Co3Pt5 (space group Cmmm) / r2SCAN / pressure coefficient of the highest-frequency mode 2.2 cm-1/GPa / Grüneisen parameter of the highest-frequency mode 2.20 / lowest mode Grüneisen constant from 50 cm-1 upwards 1.1 / bulk modulus 223 GPa
ordered Mg0.5Hg0.5S (space group Cm), for T = 300 K / r2SCAN / phonon frequency at 50% of cumulative κ_lat (grain size 100 nm) 94 cm^-1 / phonon frequency at 90% of cumulative κ_lat (grain size 100 nm) 181 cm^-1
BaPt2P3 (space group P2_1/c), conduction electrons / HSE06 + SOC / thermopower at 300 K for a doping level of 1e+18 cm⁻³ -544 μV/K / thermopower at 300 K for a doping level of 1e+19 cm⁻³ -348 μV/K / thermopower at 300 K for a doping level of 1e+20 cm⁻³ -170 μV/K / thermopower at 300 K for a doping level of 1e+21 cm⁻³ -53 μV/K
RbGdS2 (space group R-3m) / r²SCAN+rVV10 / phonon free energy at 50 K 28 meV/atom / phonon free energy at 100 K 24 meV/atom / phonon free energy at 200 K 2 meV/atom / phonon free energy at 298 K -30 meV/atom / phonon free energy at 600 K -172 meV/atom / phonon free energy at 1000 K -420 meV/atom
rhombohedral Lu6UO12, for T = 300 K / r2SCAN / 50% quantile of the κL-weighted phonon frequency distribution 43 cm^-1 / 90% quantile of the κL-weighted phonon frequency distribution 128 cm^-1
Ba4RhSbO8 (space group Cmmm) / r²SCAN + SOC (remark: The undoped crystal's own electrons and holes change the coefficient by 10 μV/K or more up to 10¹⁹ per cm³ at 600 K and up to 10²⁰ at 900 K, and the second set's often at heavier doping and lower temperature too. Those values, of which some even have their sign reversed, hang on the gap, and on giving electrons and holes the same relaxation time. r2SCAN usually makes a gap too narrow. HSE06 gives these bands a gap of 1.84 eV) / Sa (undoped, 300 K) -607 μV/K / Sa (undoped, 600 K) -388 μV/K / Sa (undoped, 900 K) -304 μV/K / Seebeck tensor component Sbb at 300 K without doping 956 μV/K / Seebeck tensor component Sbb at 600 K without doping 567 μV/K / Seebeck tensor component Sbb at 900 K without doping 417 μV/K
Ni2Te3O8 (space group C2/c), for T = 600 K / r²SCAN+U / cubic anharmonic force as a percentage of the harmonic force at classical thermal displacements 21 / percent of heat-carrying phonon scattering due to four-phonon processes 12 / wave-like tunneling share of κL in percent 26
Ba5B4O10F2 (space group C2/c), holes / r²SCAN + SOC (remark: The holes are so heavy that they may hop rather than move in bands, which the calculation assumes) / thermopower at 600 K for a doping level of 1e+18 cm⁻³ 740 μV/K / thermopower at 600 K for a doping level of 1e+19 cm⁻³ 542 μV/K / thermopower at 600 K for a doping level of 1e+20 cm⁻³ 343 μV/K / thermopower at 600 K for a doping level of 1e+21 cm⁻³ 144 μV/K